Computed values

ReNaP2 in P63/mmc, No. 194 | r2SCAN+rVV10 with independent particles and G0W0's gap | high-frequency dielectric constant ε_∞ in the independent-particle approximation: 13.11 | difference in optical absorption threshold between polarizations: 0.62 eV | theoretical maximum solar cell efficiency for a film 500 nm thick: 31.4 % | α(1064 nm): 0.00 per μm
antimony telluroiodide (SbTeI) in C2/m, No. 12 | an independent-particle absorption spectrum (r2SCAN+D4, shifted to HSE06's gap) | high-frequency dielectric constant ε_∞ in the independent-particle approximation: 11.31 | static birefringence Δn (IPA): 0.618 | static refractive index in the independent-particle approximation: 3.36 | calculated absorption onset relative to the band gap: 0.49 eV